clean Si(001)-2×1, reaction Ge2H6(g) → Ge2H5* + H* (dissociative adsorption) at facing atoms of two dimer rows (bare Si and bare Si), 2.36 nm² cell
functional: r²SCAN+rVV10
remark: its k-points omit Γ, so the gap may be too wide
E_HOMO − E_vac of the slab before the reaction step: -5.35 eV
slab LUMO energy relative to vacuum before the reaction step: -4.77 eV

(101) surface of α-cristobalite SiO2 with 4.9 Q³ silanols per nm², reaction O-W(NtBu)2(NMe2)* + NH3 → O-W(NtBu)(NH2)(NHtBu)(NMe2)* (addition across a double bond; following O-H* + W(NtBu)2(NMe2)2 → O-W(NtBu)2(NMe2)* + HNMe2; the grafted W is bonded to one O of the surface), 1.63 nm² supercell
functional: r²SCAN+rVV10
E_HOMO − E_vac of the slab before the reaction step: -5.58 eV
slab LUMO energy relative to vacuum before the reaction step: -1.39 eV
change in the supercell dipole moment along the outward surface normal from the pre-reaction surface to the TS: 0.32 e Å

otherwise H-covered Si(110), reaction PH2* + H* → PH* + H2(g) (elimination from an adsorbed fragment; the group's H leaves with the other site's H) at two bonded surface atoms (Ge-PH2 and Ge-H), 1.25 nm² cell
functional: r²SCAN+rVV10
remark: its k-points omit Γ, so the gap may be too wide
E_HOMO − E_vac of the slab before the reaction step: -5.29 eV
slab LUMO energy relative to vacuum before the reaction step: -3.25 eV

Br-terminated Ge(100)-(2×1) (one Br per dimer atom), etch step (*Ge)2(*GeBr)GeBr + NH3(g) → (*Ge)2(*GeBr)Ge(NH2) + HBr(g) (NH3 replacing Br), 1.28 nm² surface cell
functional: r²SCAN+rVV10
remark: its k-points omit Γ, so the gap may be too wide
E_HOMO − E_vac of the slab before reaction: -6.04 eV
lowest unoccupied level of the slab relative to the vacuum level before reaction: -4.78 eV
slab HOMO energy vs. vacuum after reaction, with any gas-phase product removed: -5.88 eV
vacuum-referenced energy of the slab's lowest unoccupied state after reaction and desorption of any volatile product: -4.58 eV

bare monoclinic HfO2(-111), reaction AlMe2Cl → AlMeCl* + Me* (dissociative adsorption), 1.31 nm² supercell
functional: r²SCAN+rVV10
E_HOMO − E_vac of the slab before the reaction step: -6.86 eV
slab LUMO energy relative to vacuum before the reaction step: -2.34 eV